When ZrNbPd12Sb2 in I4/mmm is calculated with DFT-HSE06, the calculated band gap is 0.00 eV.
When tetragonal LaYAl2(1 1 0) in P4/mmm (20.6 Å thick) is calculated with DFT-PBEsol, the calculated band gap is 0.00 eV.